Formula; Symmetry; Case; Functional; Si vacancy formation energy with RPA correction [eV]
cubic GeSi7; P-43m, no. 215; neutral v(Si) center; r2SCAN with the RPA's correction; 4.04